Calculated properties

Sr4Ti3O10 (I4/mmm) / hybrid DFT (HSE06) / calculated least direct gap: 3.72 eV
AuSb(10-11) surface (P63/mmc, No. 194) / r2SCAN+rVV10 / surface energy: 0.64 J/m2
VIr2(114) surface (I41/amd, No. 141) / DFT (r2SCAN) / work function: 4.91 eV
LaPd3O4 (Pm-3n, No. 223) / DFT (r2SCAN) / magnetic moment: 0.00 μB/atom